Calculated properties

formula & symmetry & system & theory & surface energy γ [J/m²] & experiment \\
\hline
Cr & Im-3m & (111) surface, 6.5 Å film & DFT-PBEsol & 3.97 & Cr (bcc, Im-3m): mean surface energy 2.2 J/m² \\